Simulation summary

We ran r2SCAN with semicore states on an In atom (bonded to 6 O at 2.08 to 2.46 Å) in amorphous In-Ga-Zn-O (In:Ga:Zn = 4:2:3) (defect-free, melt-quenched sample 2) (remark: such values missed their lab check, which had only other elements; a learned potential made the glass) and found that its nuclear quadrupole interaction constant C_Q(¹¹⁵In) is -208 MHz. When B on a lattice site (B(Ge)) in Ge-I (defects of charge -1 at 1 × 10²⁰ cm⁻³, no scattering by free electrons or holes) is calculated with r2SCAN + T-matrix and Boltzmann transport (remark: this method missed its lab check on dopants that give free carriers), the phonon heat conductivity at a temperature of 200 K is 70.5 W/mK, the phonon heat conductivity at a temperature of 400 K is 36.2 W/mK and the phonon heat conductivity at a temperature of 600 K is 24.3 W/mK. We ran r2SCAN+rVV10 on CO2 on Si-CH3-terminated α-cristobalite SiO2(101) (4.9 Si-CH3 per nm²) (coverage 0.61 × 10¹⁴ cm⁻², molecular state) (remark: at best metastable, as a reacted form is lower in r2SCAN+rVV10) and found that its surface distortion energy is 0.02 eV, its adsorbate distortion energy is 0.00 eV, its adsorbate-slab interaction energy, excluding deformation energies is -0.27 eV, its nonlocal vdW term of the adsorption energy is -0.15 eV, its change in zero-point vibrational energy on adsorption is 0.02 eV and its maximum harmonic frequency of the adsorbate is 2406 cm-1. When the reaction [C6H4N3]H* + Hf(NMe2)4 → [C6H4N3]Hf(NMe2)3* + HNMe2 (Hf(NMe2)4 = tetrakis(dimethylamido)hafnium) at a full inhibitor layer of benzotriazole (bound by benzotriazole → C6H5N3*; 1.9 per nm²) on bare Ru(0001) (1.57 nm² cell) is calculated with rev-vdW-DF2//r2SCAN+rVV10 (remark: not checked against measurements; a higher saddle may lie on the way), the transition-state energy relative to the separated reactants is -0.53 eV and the activation energy from the adsorbed state is 0.45 eV. We ran RPBE on an isolated Ir adatom on Co(0001) under 3% biaxial compressive strain (remark: the same calculation in r2SCAN+rVV10 missed its lab check on metal adatoms) and found that its energy change on adsorbing an isolated atom on the surface (negative if bound) is -4.836 eV. When a stack of monoclinic HfO2(010) between Mo(110) electrodes with 5.6 more O per nm² (interface 2) is calculated with hybrid DFT (HSE06) (remark: one small model of the interface; this method failed its lab check), the conduction band offset between the metal Fermi level and the oxide, E_CBM − E_F is 1.60 eV. When the β-Si3N4 (10-10) facet taken from the bare state to a loading of 3.0 adsorbed HF per nm² (A = 1.32 nm² per surface cell) is calculated with r2SCAN+rVV10 (remark: a rebuilt layer, which a real surface needn't reach; from a provisional projection), the mean ICOHP of the intact Si–N back bonds before modification, for surface Si bonded to 1 F of the added atoms is -9.27 eV and the final-state average ICOHP of the unbroken back bonds to N of surface Si atoms having 1 added F neighbours is -8.34 eV. When gaseous HfCp(OH)3⁻ (doublet, anion of: (cyclopentadienyl)trihydroxohafnium) is calculated with ωB97X-D3(BJ) (remark: the ion is at best metastable), the minimum Hirshfeld spin population on an OH ligand is 0.02 and the maximum spin population on an individual hydroxide ligand from Hirshfeld analysis is 0.03.